Si (silicon), nearest-neighbor Li_i–V_Si pair, charge +1, spin 1, about Cs symmetry, nucleus: Si with 4 Si at 2.35 to 2.36 Å, 3.65 Å from the atom with the most spin, mean of 2 alike
functional: r²SCAN on HSE06 geometries
N↑ − N↓ in the atom's Voronoi cell: 0.032 electrons

4H-silicon carbide, nearest-neighbor N_C–As_Si pair, 4H polytype, charge +1, spin 1/2, on the hexagonal site of C and the quasi-cubic site of Si, about Cs symmetry, nucleus: Si with 4 C at 1.86 to 1.89 Å, 3.02 Å from the atom with the most spin, mean of 2 alike
functional: DD-PBE0 on HSE06 geometries
N↑ − N↓ in the atom's Voronoi cell: 0.024 electrons

rutile SnO2 (P42/mnm), C on O's site, charge -1, spin 1/2, about C2v symmetry, nucleus: C with 3 Sn at 2.06 to 2.08 Å, part of the defect and with the most spin
functional: r²SCAN on HSE06 geometries
N↑ − N↓ in the atom's Voronoi cell: 0.885 electrons

monoclinic hafnium oxide (P21/c), nearest-neighbor V_Hf–Si_Hf pair, charge -3, spin 1/2, about C1 symmetry, nucleus: Si with 4 O at 1.58 to 1.72 Å and 1 Hf at 2.84 Å, part of the defect, 3.41 Å from the atom with the most spin
functional: DD-PBE0 on HSE06 geometries
N↑ − N↓ in the atom's Voronoi cell: 0.000 electrons

alpha-quartz silica, nearest-neighbor B_Si–As_Si pair, charge -1, spin 1/2, about C1 symmetry, nucleus: Si with 4 O at 1.60 to 1.63 Å, 3.19 Å from the atom with the most spin
functional: r²SCAN on HSE06 geometries
remark: this charge is never the stable one
N↑ − N↓ in the atom's Voronoi cell: 0.007 electrons

zinc-blende SiGe (F-43m), N on Si's site, an ordered alloy, charge 0, spin 1/2, about Td symmetry, nucleus: Si with 4 Ge at 2.39 to 2.44 Å, 2.44 Å from the atom with the most spin, mean of 12 alike
functional: PBEsol on HSE06 geometries
N↑ − N↓ in the atom's Voronoi cell: 0.016 electrons

Ge (germanium), nearest-neighbor V_Ge–V_Ge pair, at the measured lattice, charge -2, spin 1, about C2h symmetry, nucleus: Ge with 4 Ge at 2.45 to 2.46 Å, 6.19 Å from the atom with the most spin, mean of 4 alike
functional: HSE06
remark: the ground state is unsure; probably depends on the cell's size
N↑ − N↓ in the atom's Voronoi cell: 0.018 electrons
atomic s spin population ρ_s (PAW sphere): 0.003 electrons
PAW-sphere p spin population of the atom: 0.009 electrons

GaP (gallium phosphide), V_P, charge -2, spin 1/2, about C2 symmetry, nucleus: P with 4 Ga at 2.36 to 2.39 Å, 6.39 Å from the atom with the most spin, mean of 2 alike
functional: DD-PBE0 on HSE06 geometries
remark: this charge is never the stable one
N↑ − N↓ in the atom's Voronoi cell: 0.014 electrons

beta-silicon nitride, Ta_i, charge +3, spin 1, about S6 symmetry, nucleus: Si with 4 N at 1.71 to 1.80 Å, 3.48 Å from the atom with the most spin, mean of 6 alike
functional: HSE06
N↑ − N↓ in the atom's Voronoi cell: 0.005 electrons
atomic s spin population ρ_s (PAW sphere): 0.002 electrons
PAW-sphere p spin population of the atom: 0.002 electrons

diamond (carbon), F_C, charge -2, spin 1/2, about Cs symmetry, nucleus: C with 3 C at 1.46 to 1.48 Å, with the most spin
functional: r²SCAN on HSE06 geometries
N↑ − N↓ in the atom's Voronoi cell: 0.577 electrons

monoclinic zirconia, nearest-neighbor H_i–F_O pair, charge +1, spin 1/2, on the O site with 3 Zr at a mean 2.09 Å, about C1 symmetry, nucleus: Zr with 7 O at 2.05 to 2.25 Å, 3.34 Å from the atom with the most spin
functional: r²SCAN on HSE06 geometries
remark: this charge is never the stable one
N↑ − N↓ in the atom's Voronoi cell: 0.032 electrons

GaN (gallium nitride), Fe_Ga, charge 0, spin 5/2, about C3v symmetry, nucleus: Fe with 4 N at 1.96 to 1.97 Å, part of the defect and with the most spin
functional: DD-PBE0 on HSE06 geometries
N↑ − N↓ in the atom's Voronoi cell: 4.068 electrons

HfZrO4 (Pc), Al on Hf's site, polar orthorhombic phase, Hf and Zr in alternate (001) planes, charge 0, spin 1/2, about C1 symmetry, nucleus: Hf with 7 O at 2.04 to 2.27 Å, 3.73 Å from the atom with the most spin
functional: PBEsol on HSE06 geometries
remark: a lower, rearranged state exists
N↑ − N↓ in the atom's Voronoi cell: -0.001 electrons

Si2N2O (disilicon dinitride oxide) (Cmc21), nearest-neighbor V_O–N_O pair, charge +2, spin 1/2, about Cs symmetry, nucleus: Si with 1 O at 1.61 Å and 3 N at 1.70 to 1.75 Å, 4.18 Å from the atom with the most spin, mean of 2 alike
functional: PBEsol on HSE06 geometries
N↑ − N↓ in the atom's Voronoi cell: 0.004 electrons

cubic indium oxide, nearest-neighbor Si_In–N_O pair, charge +3, spin 1/2, on the In site with 6 O at a mean 2.19 Å, about C1 symmetry, nucleus: In with 5 O at 2.09 to 2.31 Å, 3.56 Å from the atom with the most spin
functional: r²SCAN on HSE06 geometries
N↑ − N↓ in the atom's Voronoi cell: -0.001 electrons